Crystal; Symmetry; Case; Method; Remark; Result
amorphous In-Zn oxide (In:Zn = 1:3); -; O atom (neighbours Zn at 1.88 Å (which has 4 O), Zn at 1.94 Å (4 O), Zn at 1.97 Å (4 O), Zn at 1.99 Å (4 O)), defect-free, quenched sample 6, 1 eV broadening, energy scale calibrated to ZnO's measured peak; LAK with a full core hole on r2SCAN geometries; "such values missed their lab check; a learned potential made the glass"; "leading-edge position of the O K-edge XAS at σ_abs = 0.25 Mb 532.25 eV; centre of gravity of the oxygen K-edge X-ray absorption spectrum over 528–548 eV 538.53 eV; energy of the 1st of 3 peaks in the oxygen K-edge X-ray absorption spectrum 533.7 eV; hν at the 2nd of 3 O K-edge absorption maxima 536.2 eV; energy of the 3rd of 3 peaks in the O K-edge XAS spectrum 544.7 eV"
baddeleyite-type HfO2; -; C_O–La_Hf center, ground-state configuration in each charge state; HSE06; not checked against measurements; defect relaxation volume for q = 0 18.8 Å^3
amorphous Ga-Zn oxide (Ga:Zn = 1:5); -; "10 O atoms (those within 4 Å of the defect) at an O vacancy (charge 0; the missing O was bonded to 1 Ga and 2 Zn; nearest metals Zn at 1.6 Å, Zn at 1.6 Å, Ga at 2.4 Å, Zn at 2.7 Å and Zn at 2.8 Å)"; r2SCAN; "not checked against measurements; a learned potential made the glass"; average O 1s XPS binding-energy shift (initial-state approximation, referenced to the same atoms without the defect) 0.02 eV
W2N; I4_1/amd; freestanding 0.75 nm (101) film, 12 atomic planes, top and bottom surfaces W-terminated, each truncated 0.94 Å outside the adjacent N/W plane, at 300 K with current in the [1-1-1] direction; PBEsol + non-self-consistent spin-orbit coupling on rescaled r2SCAN geometries; "not checked against measurements; functionals differ widely on its moments"; "ballistic electrical conductance per unit transverse length 4.17 G₀/nm; Sharvin conductance per unit area 0.431 ×10¹⁵ S/m²; ballistic conductance per area normalized to the bulk value 0.533; bulk-normalized conductivity (CRTA, same τ as bulk) 0.294"
the reaction AlBrI* → AlBr* + I* on Al-terminated D023-ZrAl3(110); -; -; r2SCAN+rVV10//rev-vdW-DF2; this method puts whole depositions too far uphill; surface reaction energy ΔE, each adsorbate in its own cell -0.02 eV
F/Pd(111) with 7.6 F atoms nm⁻² adsorbed on the originally clean surface; -; periodic surface cell, 0.79 nm² in area; r2SCAN+rVV10; "a rebuilt layer, which a real surface needn't reach; its electronic state is in doubt; r2SCAN+rVV10's magnetism here may be an artefact"; "mean net Bader charge before modification, lifted surface Pd atoms bonded to 4 added F atoms -0.04 e; mean Bader charge after the modification, lifted surface Pd bonded to 4 F of the added atoms 1.14 e; bond length d_avg before modification (unbroken backbonds to Pd neighbors, lifted surface Pd coordinated to 4 added F) 2.751 Å; avg. d(Pd–Pd) of intact backbonds after modification (lifted surface Pd bound to 4 added F) 3.160 Å"
H diffusion into the Si-terminated PtSi(011) surface; -; cell axes with b < a < c, weakest-bound atom of 10.1 H/nm² adsorbed (8 per cell), the other adatoms kept on the surface, from the most stable site within the top 2.37 Å to the most stable site 2.37–4.73 Å below the surface; RPBE on rescaled rev-vdW-DF2 geometries; not checked against measurements; overall energy barrier without zero-point correction 0.39 eV
rearranged form of bare C54-TiSi2(001), after adsorbing 7.7 O per nm²; -; reaction 1/2 O2(g) → O(surface), 1.57 nm² cell; RPBE//r2SCAN+rVV10; "not checked against measurements; a rebuilt layer, which a real surface needn't reach"; "integral reaction energy at this coverage, averaged from zero coverage -3.53 eV; mean ΔE_rxn from 5.1 nm⁻² up to this coverage -3.50 eV"
rutile SnO2; P42/mnm; N on O's site next to N on O's site, charge +1, spin 1/2, about C1 symmetry, nucleus: N with 1 N at 1.42 Å and 2 Sn at 2.09 to 2.13 Å, part of the defect and with the most spin; HSE06; this charge is never the stable one; "smallest-magnitude principal value of the ¹⁴N hyperfine tensor 0.98 MHz; ¹⁴N A-tensor eigenvalue of intermediate magnitude -1.36 MHz; principal ¹⁴N hyperfine coupling constant of largest magnitude 102 MHz; core polarisation term of the ¹⁴N isotropic HFCC -34.8 MHz"
a-InGaZnO (In:Ga:Zn = 1:1:4); -; "O atom (bonded to 1 Ga and 3 Zn; 3.28 Å from the defect) at an O vacancy (charge 0; the missing O was bonded to 3 Zn; nearest metals Zn at 1.6 Å, Zn at 1.7 Å, Zn at 2.1 Å, Zn at 3.0 Å and Zn at 3.0 Å)"; LAK on r2SCAN geometries; "such values missed their lab check; a learned potential made the glass"; NQCC C_Q for ¹⁷O 3.41 MHz
(110) surface of RuAl with 1.0 terrace Cl per nm²; -; etch step *RuCl2 + *Cl → RuCl3(g) (the Ru is an adatom, and takes Cl from the terrace), periodic surface cell, 1.00 nm² in area; r2SCAN+rVV10; "not checked against measurements; its electronic state is in doubt; r2SCAN+rVV10's magnetism here may be an artefact"; "barrier height 0.79 eV; reverse barrier from an intermediate 0.15 eV"
non-crystalline In-Zn oxide of metal composition In:Zn = 1:2; -; O atom (neighbours Zn at 1.98 Å (which has 4 O), Zn at 2.00 Å (5 O), In at 2.21 Å (6 O), In at 2.36 Å (6 O)), defect-free, melt-quenched sample 7, broadened by 1 eV, energy scale aligned to the experimental peak of ZnO; r2SCAN with a full core hole; "not checked against measurements; a learned potential made the glass"; "O K-edge absorption cross section at the 1st of 3 peaks 0.83 Mb; O K-edge XANES peak height (absolute cross section, 2nd of 3 peaks) 1.05 Mb; peak absorption cross section σ_peak at the oxygen K edge (3rd peak out of 3) 0.35 Mb"
the gas-phase abstraction Ta(CH3)3Cl2 + Cl → Ta(CH2)(CH3)2Cl2 + HCl; -; -; ωB97X-D3(BJ); -; "reaction entropy change ΔS at 298 K and a pressure of 1 bar 38.4 J/(mol K); ZPE correction to ΔH_rxn -16.7 kJ/mol"
GaSb; F-43m; gallium recoil atom, PKA bonded to 4 Sb, 144-atom supercell, 0 K, recoil along [0.27 -0.77 1], 48° from the direction to a bonded neighbor, impact parameter 1.1 Å relative to the Ga atom 4.2 Å ahead; PBEsol molecular dynamics; not checked against measurements; displacement threshold energy Ed for creating a stable defect of any kind 6.61 eV
single P atom on free-standing monolayer 1H-WS2 with two S vacancies, one per face, as close together as possible; -; -; r2SCAN+rVV10; barely checked against measurements; "binding energy Eb at the lowest-energy site (with respect to the isolated atom, positive for binding) 4.42 eV; lowest-energy-site energy relative to adsorption on the pristine layer -3.84 eV"
Al; Fm-3m; randomly placed Ta atoms on Al sites, 2.9 per 100 lattice sites, atoms at rest, averaged over directions; LDA + Kubo-Greenwood on PBEsol geometries; -; "ρ0 16.9 μΩ cm; ρ_res/c (c = defect concentration) 5.9 μΩ cm per % of sites"